Calculations on a Se-for-Te substitution in Sn2STe (Pmc21) (1/8 substitution) with DFT (PBEsol) yield a substitution energy of -0.45 eV.
Calculations on Zn substituting for Ga in YPt4GaAl2 (R-3m) (1 in 4) with DFT (PBEsol) yield a substitution energy of 0.16 eV.
Calculations on W substituting for Ta (site 2 of 4) in Ta7Mo (P2/m) (1 in 28) with rev-vdW-DF2 (remark: doubtful: it includes the strain energy of another functional's geometry) yield a substitution energy of -0.11 eV.
Calculations on a Sb-for-S substitution (site 1 of 7) in Mo2V2S7Se (P1) (1/14 substitution) with HSE06+D3(BJ) yield a substitution energy of 1.94 eV.
With DFT-LDA, we obtain for In substituting for Mg (site 1 of 3) in wadsleyite (Mg2SiO4) (Imma) (1 in 8) (remark: doubtful: it includes the strain energy of another functional's geometry) a substitution energy of 6.03 eV.
Calculations on a Sn-for-Si substitution in MgRuRhSi (F-43m) (1/8 substitution) with r²SCAN+SOC yield a substitution energy of 1.21 eV.
Calculations on In substituting for Zn in ZnIr2Te4 (I41/amd) (1 in 4) with OFR2 (remark: doubtful: it includes the strain energy of another functional's geometry) yield a substitution energy of 0.63 eV.
With MACE-MPA-0 (machine-learned potential), we obtain for a Ge-for-In substitution (site 2 of 3) in Ag3CuIn4Te8 (P-4) (1/8 substitution) a substitution energy of 1.11 eV.
With hybrid DFT (HSE06), we obtain for a Zr-for-Hf substitution (site 2 of 2) in BaHf3N4 (P63/mmc) (1/18 substitution) a substitution energy of -0.04 eV.
With r²SCAN+D3(BJ), we obtain for Nb substituting for Hf (site 1 of 2) in TiHf2TaSe8 (P2/m) (1 in 4) a substitution energy of 1.89 eV.
Calculations on a Ge-for-Ga substitution in MoMnFeGa (F-43m) (1/8 substitution) with DFT-LDA (remark: doubtful: it includes the strain energy of another functional's geometry) yield a substitution energy of 0.06 eV.
With hybrid DFT (HSE06), we obtain for a Sr-for-La substitution in La2CuO4 (Cmce) (1/8 substitution) (remark: doubtful: a missing or small moment may come from starting with too little spin, or none) a substitution energy of 2.40 eV.